DFT results

compound & case & method & remark & result \\
\hline
a free-standing (101) film of 8 cation layers cut from polar orthorhombic (Pca21) ZrO2 & polar axis c, at +1.5% biaxial strain, with 1 × (OH⁻ added on the positive face and H⁺ added on the negative face) per 38 Å² cell & r2SCAN on r2SCAN+rVV10 geometries & not checked against measurements & surface energy (mean of both faces, relative to the equally strained crystal and free H2O at 0 K) 1.22 J/m^2; energy relative to the bulk monoclinic (P21/c) phase without strain and free H2O at 0 K 424.0 meV per cation; E_rel of the parent bulk at equal strain (ref. unstrained bulk m-phase, P21/c) 61.4 meV per cation; reaction energy ΔE per +/− charge pair deposited on the surfaces of the adsorbate-free slab, with H2O as reactant (negative if downhill) -2.978 eV \\
substrate-free Hf0.5Zr0.5O2 film 8 cation layers thick, cut parallel to the (101) plane of the non-polar Pbcn crystal & indexed on a 4.9 × 5.7 × 5.2 Å cell, Hf and Zr in alternate planes, bare & PBEsol on r2SCAN+rVV10 geometries & not checked against measurements; it may have no barrier to the lower form; only metastable & surface energy (mean of both faces) 1.47 J/m^2; excess energy over the monoclinic bulk crystal (space group P21/c) 614.0 meV per cation; absolute vacuum-level difference between the two surfaces 0.85 eV \\
a free-standing (110) film of 5 cation layers cut from polar orthorhombic (Pmn21) HfO2 & indexed on a 3.4 × 5.1 × 3.8 Å cell, at +3% biaxial strain, bare & r2SCAN on r2SCAN+rVV10 geometries & not checked against measurements & surface energy (mean of both faces, relative to the equally strained crystal) 1.51 J/m^2; ΔE vs. unstrained bulk m-phase (P21/c) 648.4 meV per cation; E_rel of the parent bulk at equal strain (ref. unstrained bulk m-phase, P21/c) 182.1 meV per cation; absolute vacuum-level difference between the two surfaces 0.01 eV \\